| Crystal | Space group | Case | Method | Lattice constant c [Å] | Density [g/cm³] | Mean distance to the nearest neighbour [Å] | Shortest distance from Zn to its first shell of neighbours [Å] | Longest distance from Zn to its first shell of neighbours [Å] | Strain normal to the (10-10) plane [%] |
|---|---|---|---|---|---|---|---|---|---|
| BeZn2S3 | P3m1 | +3% biaxial strain in the (10-10) plane | PBEsol | 9.300 | 3.588 | 2.225 | 2.305 | 2.359 | -2.237 |